Task: estimate the B2GP-PLYP-D3(BJ)//ωB97X-D3(BJ) result for the gas-phase dissociative ionization e⁻ + SnMe3(dmp) → SnMe2(dmp)⁺ + CH3 + 2 e⁻ (dmp: 3-dimethylaminopropyl) (remark: not checked against measurements).
Answer: thermochemical onset at 0 K 7.20 eV

Experiment gives MoSi2 (I4/mmm) a work function of 4.73 eV.
Q: What does r2SCAN+rVV10//rev-vdW-DF2 give for the (102) facet of MoSi2 (moly disilicide) in I4/mmm (outer planes as cut: Si/Mo/Si/Si at depths of 0.0/0.4/0.9/1.2 Å, axes: 3.2 × 3.2 × 7.9 Å) (remark: not checked against measurements)?
A: The E_vac − EF is 4.81 eV.

Task: estimate the DFT-HSE06 result for interstitial hydrogen near the interface between Si3N4 and Si(001) (depth 7.2 Å in Si (interface 1), bonded to 2 Si in charge state +1 and to 1 Si in charge state -1) (remark: one site in one model; a metastable level; this method missed its lab check).
Answer: (0/-1) charge transition level above the VBM of amorphous Si3N4 2.23 eV and (0/-1) charge transition level below the CBM of amorphous Si3N4 2.21 eV

Q: What does r2SCAN+rVV10 give for one H2O molecule in amorphous SiC:H with a hydrogen content of 42 at.% (simulation cell Si40C44H60) (static, min.-energy site, 1 cell, d(center–nearest atom) = 2.45 Å in pristine glass, min. contact d(H···H) = 1.74 Å) (remark: the glass is a bond-switching model)?
A: The rigid-host harmonic frequency ω of guest mode 7 (in descending order of frequency) is 220 cm-1, the rigid-host harmonic frequency ω of guest mode 8 (in descending order of frequency) is 120 cm-1 and the rigid-host harmonic frequency ω of guest mode 9 (in descending order of frequency) is 110 cm-1.

Q: What does r2SCAN ΔSCF on r2SCAN+rVV10 geometries give for a surface Ru atom (bonded to 9 Ru, and to N of the adsorbate; level with the adsorbate-free surface's top heavy atom; one of 2 alike) beside the adsorbed product of the step NMe2* → MeN=CH2* + H* (earlier: NMe2 is adsorbed alone) on bare Ru(0001) surface (θ = 0.99 nm⁻²) (remark: its lab check passed, but had no case like this; the product may have lower forms)?
A: The Ru 3d5/2 binding energy (referenced to the Fermi level, calibrated to one measured line) is 279.83 eV, the Ru 3d5/2 core-level shift with respect to the substrate line is -0.17 eV, the Ru 3d5/2 CLS in the initial-state approximation, relative to the substrate peak is -0.12 eV and the Ru 3d5/2 final-state shift vs. the substrate line is -0.05 eV.

Task: estimate the RPBE//rev-vdW-DF2 result for the (110) facet of PtSi (platinum monosilicide) in Pnma (outer planes as cut: Pt2/Si/Si/Pt at depths of 0.0/0.6/1.0/1.5 Å, axes: 5.7 × 3.6 × 6.0 Å) (remark: not checked against measurements).
Answer: specific surface energy (at mid-range chemical potentials) 1.25 J/m2

Q: What does ωB97M-V/SMD//B3LYP-D4 give for the second intermediate in the aqueous cleavage of the Ge-Si bond of Ge(SiH3)(OH)2-SiH3 (a cluster model of SiGe) by water (3 further explicit waters, in pure water, associative path; at this point: with the bond broken and a new group on the center)?
A: The intrinsic atomic orbital (IAO) charge on the Ge center is 1.31 e and the IAO charge q(Si) of the leaving atom is -0.27 e.

Task: estimate the transition-state theory on rev-vdW-DF2//r2SCAN+rVV10 (no better than guessing on published processes) result for the initial uptake of MoCl5 after the inhibitor butyl(dimethylamino)dimethylsilane (100 Pa; a full layer wherever it stays) on clean TiN(100) vs. a-SiO2 with 4.1 OH/nm² (under 10 Pa of precursor) (remark: this method missed its lab check on sticking probabilities; first steps on ideal surfaces, not a film's selectivity; one patch of a glass that a learned potential made; the slab has a lower form; this approach missed its lab check on selectivity; uptake on SiO2 is rough; uptake on TiN(100) may be too high).
Answer: log10(rate on TiN(100) / rate on SiO2) at 250 °C 11.2 and log10(rate on TiN(100) / rate on SiO2) at 400 °C 9.7